First-principles data

| Compound | Case | Theory | Remark | Result |
|---|---|---|---|---|
| NiAl bicrystal (CsCl structure type) with Ni atoms replaced by Cl at its Σ9 (221)[1-10] symmetric tilt boundary | with 1.35 solute atoms per square nanometre | LAK + Landauer transport | the same calculation in r2SCAN missed its lab check on pure metals' clean boundaries; a lower structure may exist; may not be converged | specific resistance added to the clean boundary's 0.080 fΩ m²; specific resistance 1.26 fΩ m²; mean electron reflection probability 57.1 %; Landauer conductance per area 0.4540 ×10¹⁵ S/m² |
| Mn at the Σ5 (210)[001] symmetric tilt grain boundary in bcc Mo | substituting for Mo, 1.13 solute atoms per nm² | PBEsol + Landauer transport | the same calculation in r2SCAN missed its lab check on pure metals' clean boundaries; what a magnetic solute adds depends strongly on the functional; the functionals differ on the solute's moment; may not be converged | specific resistance added to the clean boundary's -0.029 fΩ m²; specific resistance 0.878 fΩ m²; mean electron reflection probability 52.4 %; Landauer conductance per area 0.5963 ×10¹⁵ S/m² |
| Si at the Σ5 (210)[001] symmetric tilt grain boundary in fcc Cu | substituting for Cu, 7.0 solute atoms per nm² | PBEsol + Landauer transport | the same calculation in r2SCAN missed its lab check on pure metals' clean boundaries; the solute changed the boundary's structure; may not be converged | specific resistance added to the clean boundary's 0.231 fΩ m²; specific resistance 0.370 fΩ m²; mean electron reflection probability 30.0 %; Landauer conductance per area 0.8112 ×10¹⁵ S/m² |
| Ti at the Σ7 [0001] symmetric tilt grain boundary with (21-30) boundary plane in hcp Ru | substitutional at Ru site, 3.28 solute atoms/nm² | r2SCAN + Landauer transport | this method missed its lab check on pure metals' clean boundaries; may not be converged | specific resistance added to the clean boundary's 0.118 fΩ m²; specific resistance 0.694 fΩ m²; mean electron reflection probability 50.4 %; Landauer conductance per area 0.7264 ×10¹⁵ S/m² |
| carbon-containing Σ75 asymmetric boundary (3 -4 0)/(2 -11 10) (52.2° misorientation) in RuAl (CsCl type) | lowest arrangement found, 3.0 solute atoms per nm² | r2SCAN + Landauer transport | this method missed its lab check on pure metals' clean boundaries; the solute changed the boundary's structure | specific resistance added to the clean boundary's 0.59 fΩ m²; specific resistance 1.93 fΩ m²; mean electron reflection probability (incident from the (3 -4 0) grain) 72.4 %; mean electron reflection probability (incident from the (2 -11 10) grain) 72.5 %; Landauer conductance per area 0.3752 ×10¹⁵ S/m² |